Computed values

1. U3Os2NiAl3 (P-62m): MACE-MPA-0 (machine-learned potential) shear modulus (Hill average) 54.99 GPa, Young's modulus (Hill average) 145.0 GPa, elastic constant C11 195.2 GPa, elastic constant C12 77.51 GPa, elastic constant C13 115.3 GPa, elastic constant C33 203.7 GPa
2. Co8Mn3FeGa4 (Pm-3m): SevenNet-0 (machine-learned potential) shear modulus (Hill average) 52.79 GPa, Young's modulus (Hill average) 144.2 GPa, elastic constant C11 208.1 GPa, elastic constant C12 164.0 GPa, elastic constant C44 93.40 GPa, Poisson's ratio (Hill average) 0.366
3. YZr2Rh4Zn (R-3m): PET-MAD-S 1.6 (machine-learned potential) shear modulus (Hill average) 20.59 GPa, Young's modulus (Hill average) 58.98 GPa, elastic constant C11 202.5 GPa, elastic constant C12 131.2 GPa, elastic constant C13 113.1 GPa, elastic constant C33 190.1 GPa
4. Li2Pb2Se3 (C2/m), lattice parameters set to Li2Sn2Se3 values: DFT-PBEsol shear modulus (Hill average) 16.09 GPa, Young's modulus (Hill average) 41.22 GPa, Poisson's ratio (Hill average) 0.281, longitudinal speed of sound in a polycrystal 2.799 km/s, transverse speed of sound in a polycrystal 1.545 km/s, elastic Debye temperature 179.2 K
5. B6P2AsSb3 (P3m1): DFT (r2SCAN) shear modulus (Hill average) 113.4 GPa, Young's modulus (Hill average) 261.4 GPa, elastic constant C11 286.9 GPa, elastic constant C12 51.09 GPa, elastic constant C13 25.86 GPa
6. LuAgO2 (P63/mmc): MACE-MPA-0 (machine-learned potential) shear modulus (Hill average) 35.88 GPa, Young's modulus (Hill average) 96.69 GPa, elastic constant C11 169.0 GPa, elastic constant C12 55.08 GPa, elastic constant C13 64.46 GPa, elastic constant C33 267.9 GPa
7. Zr2NiSbP (P63/mmc): MACE-MPA-0 (machine-learned potential) shear modulus (Hill average) 66.95 GPa, Young's modulus (Hill average) 172.5 GPa, elastic constant C11 229.4 GPa, elastic constant C12 94.33 GPa, elastic constant C13 102.4 GPa, elastic constant C33 172.9 GPa
8. Ca5Mg4Al (P4/mmm): PET-OMAD-S (machine-learned potential) shear modulus (Hill average) 15.82 GPa, Young's modulus (Hill average) 39.87 GPa, elastic constant C11 37.13 GPa, elastic constant C12 23.25 GPa, elastic constant C13 23.12 GPa, elastic constant C33 36.27 GPa
9. NiPbH6 (R-3m): DFT-PBEsol shear modulus (Hill average) 27.48 GPa, Young's modulus (Hill average) 69.44 GPa, Poisson's ratio (Hill average) 0.263, longitudinal speed of sound in a polycrystal 3.630 km/s, transverse speed of sound in a polycrystal 2.057 km/s
10. LiInGa4Se8 (P-42m): PET-OMAD-S (machine-learned potential) shear modulus (Hill average) 17.28 GPa, Young's modulus (Hill average) 44.07 GPa, elastic constant C11 57.37 GPa, elastic constant C12 40.49 GPa, elastic constant C13 19.26 GPa, elastic constant C33 37.88 GPa
11. PdAuAl2 (C2/m): PET-MAD-S 1.6 (machine-learned potential) shear modulus (Hill average) 43.82 GPa, Young's modulus (Hill average) 115.9 GPa, energy relative to the P-3m1 structure -123.5 meV/atom, Poisson's ratio (Hill average) 0.322, longitudinal speed of sound in a polycrystal 4.251 km/s, transverse speed of sound in a polycrystal 2.178 km/s
12. Mo3Ir2 (P4/mmm): PET-OMAD-S (machine-learned potential) shear modulus (Hill average) 97.52 GPa, Young's modulus (Hill average) 262.8 GPa, elastic constant C11 545.2 GPa, elastic constant C12 110.4 GPa, elastic constant C13 206.9 GPa, elastic constant C33 443.9 GPa
13. Mo3Al4 (I4/mmm): PET-OMat-S (machine-learned potential) shear modulus (Hill average) 64.04 GPa, Young's modulus (Hill average) 168.7 GPa, elastic constant C11 194.9 GPa, elastic constant C12 157.8 GPa, elastic constant C13 113.8 GPa, elastic constant C33 224.2 GPa
14. La2Ni4P3 (I-4m2): MACE-MPA-0 (machine-learned potential) shear modulus (Hill average) 50.81 GPa, Young's modulus (Hill average) 133.8 GPa, elastic constant C11 197.1 GPa, elastic constant C12 83.93 GPa, elastic constant C13 82.14 GPa, elastic constant C33 202.6 GPa
15. Sn4SbAs2 (P1): PET-OMat-S (machine-learned potential) (remark: doubtful: it relaxed to a cell whose proportions differ from the given one's by over 8%) shear modulus (Hill average) 10.37 GPa, Young's modulus (Hill average) 28.17 GPa, highest zone-centre vibration of the computed cell 191.0 cm⁻¹, energy relative to the I-42m order 6.981 meV/atom, Poisson's ratio (Hill average) 0.359, longitudinal speed of sound in a polycrystal 2.906 km/s
16. In2Ga2PSb3 (P3m1): PET-OMat-S (machine-learned potential) shear modulus (Hill average) 19.56 GPa, Young's modulus (Hill average) 50.83 GPa, elastic constant C11 66.22 GPa, elastic constant C12 32.09 GPa, elastic constant C13 24.46 GPa, elastic constant C33 85.98 GPa
17. Cu4In3Sn3 (P3m1): PET-OMat-S (machine-learned potential) shear modulus (Hill average) 20.89 GPa, Young's modulus (Hill average) 56.63 GPa, elastic constant C11 86.96 GPa, elastic constant C12 57.76 GPa, elastic constant C13 48.53 GPa, elastic constant C33 104.3 GPa
18. Ag2CdSnSTe3 (Cc): PET-OMAD-S (machine-learned potential) shear modulus (Hill average) 13.22 GPa, Young's modulus (Hill average) 35.97 GPa, Poisson's ratio (Hill average) 0.360, longitudinal speed of sound in a polycrystal 3.201 km/s, transverse speed of sound in a polycrystal 1.497 km/s, elastic Debye temperature 160.9 K
19. Ga5NAs3Bi (R3m): PET-OMat-S (machine-learned potential) shear modulus (Hill average) 16.22 GPa, Young's modulus (Hill average) 44.28 GPa, elastic constant C11 68.48 GPa, elastic constant C12 51.24 GPa, elastic constant C13 37.16 GPa, elastic constant C33 107.8 GPa
20. TiSeS4 (P2/m), lattice parameters set to ZrSeS4 values: rev-vdW-DF2 shear modulus (Hill average) 20.90 GPa, Young's modulus (Hill average) 47.82 GPa, Poisson's ratio (Hill average) 0.144
21. AgCa2AlTe4 (I-42m): MACE-MPA-0 (machine-learned potential) shear modulus (Hill average) 6.86 GPa, Young's modulus (Hill average) 19.23 GPa, elastic constant C11 43.89 GPa, elastic constant C12 29.59 GPa, elastic constant C13 29.18 GPa, elastic constant C33 32.72 GPa
22. Ag7Al (P-1): PET-MAD-S 1.6 (machine-learned potential) shear modulus (Hill average) 24.32 GPa, Young's modulus (Hill average) 66.50 GPa, Poisson's ratio (Hill average) 0.367, longitudinal speed of sound in a polycrystal 3.499 km/s, transverse speed of sound in a polycrystal 1.602 km/s, elastic Debye temperature 208.5 K
23. YPt3Ge (P4mm): MACE-MPA-0 (machine-learned potential) shear modulus (Hill average) 44.61 GPa, Young's modulus (Hill average) 118.6 GPa, elastic constant C11 162.5 GPa, elastic constant C12 69.03 GPa, elastic constant C13 93.79 GPa, elastic constant C33 224.9 GPa
24. Cd2Be3Te5 (I-4m2): PET-OMat-S (machine-learned potential) shear modulus (Hill average) 23.12 GPa, Young's modulus (Hill average) 59.59 GPa, elastic constant C11 81.30 GPa, elastic constant C12 19.10 GPa, elastic constant C13 37.18 GPa, elastic constant C33 74.69 GPa
25. Mg2Cd2ZnTe5 (Cm): MACE-MPA-0 (machine-learned potential) shear modulus (Hill average) 13.54 GPa, Young's modulus (Hill average) 36.08 GPa, Poisson's ratio (Hill average) 0.332, longitudinal speed of sound in a polycrystal 3.382 km/s, transverse speed of sound in a polycrystal 1.695 km/s, elastic Debye temperature 174.0 K
26. Ba2PbGeO6 (P4/mmm): SevenNet-l3i5 (machine-learned potential) shear modulus (Hill average) 73.42 GPa, Young's modulus (Hill average) 179.9 GPa, elastic constant C11 209.2 GPa, elastic constant C12 66.57 GPa, elastic constant C13 56.21 GPa, elastic constant C33 205.9 GPa
27. Zr4Cu3Ni5Sn4 (P-43m): PET-OMat-S (machine-learned potential) shear modulus (Hill average) 42.90 GPa, Young's modulus (Hill average) 116.2 GPa, elastic constant C11 165.1 GPa, elastic constant C12 117.2 GPa, elastic constant C44 63.35 GPa, Poisson's ratio (Hill average) 0.355
28. Ta3W2Mo3 (Pmmm): EAM (force field) shear modulus (Hill average) 105.7 GPa, Young's modulus (Hill average) 277.3 GPa, Poisson's ratio (Hill average) 0.311, longitudinal speed of sound in a polycrystal 5.055 km/s, transverse speed of sound in a polycrystal 2.645 km/s, elastic Debye temperature 346.3 K
29. Hf3Zr3CoSb2 (P-62m): PET-OMat-S (machine-learned potential) shear modulus (Hill average) 58.92 GPa, Young's modulus (Hill average) 151.0 GPa, elastic constant C11 189.8 GPa, elastic constant C12 71.96 GPa, elastic constant C13 87.91 GPa, elastic constant C33 162.0 GPa
30. niobium diarsenide (C2/m), initial structure: C2: DFT (r2SCAN) shear modulus (Hill average) 96.90 GPa, Young's modulus (Hill average) 234.6 GPa, energy relative to the C2/m structure 0.00 meV/atom, Poisson's ratio (Hill average) 0.211, longitudinal speed of sound in a polycrystal 5.982 km/s, transverse speed of sound in a polycrystal 3.622 km/s
31. GdTaS4 (C2/c): SevenNet-0 (machine-learned potential) shear modulus (Hill average) 19.48 GPa, Young's modulus (Hill average) 52.36 GPa, Poisson's ratio (Hill average) 0.344, longitudinal speed of sound in a polycrystal 3.768 km/s, transverse speed of sound in a polycrystal 1.839 km/s, elastic Debye temperature 218.2 K
32. FePt3 (R-3m), lattice parameters set to MoPt3 values: MACE-MPA-0 (machine-learned potential) shear modulus (Hill average) 57.38 GPa, Young's modulus (Hill average) 156.9 GPa, elastic constant C11 322.8 GPa, elastic constant C12 168.2 GPa, elastic constant C13 128.4 GPa, elastic constant C33 285.0 GPa